OsBa₂H₆ (No. 225); r2SCAN; average partial charge on barium by Bader partitioning: 1.45 e; average partial charge on osmium by Bader partitioning: 0.08 e; average partial charge on hydrogen by Bader partitioning: -0.50 e
MoTaTi (No. 63); r2SCAN; average partial charge on titanium by Bader partitioning: 0.86 e; average partial charge on tantalum by Bader partitioning: 0.18 e; average partial charge on molybdenum by Bader partitioning: -1.04 e
Cs3AgCo2Br8 (P-3m1); r2SCAN+U+rVV10; average partial charge on cesium by Bader partitioning: 0.86 e; average partial charge on silver by Bader partitioning: 0.56 e; average partial charge on cobalt by Bader partitioning: 1.07 e; average partial charge on bromine by Bader partitioning: -0.66 e
ZnLa₂O₂ (No. 139); r2SCAN; average partial charge on lanthanum by Bader partitioning: 1.88 e; average partial charge on zinc by Bader partitioning: -1.02 e; average partial charge on oxygen by Bader partitioning: -1.37 e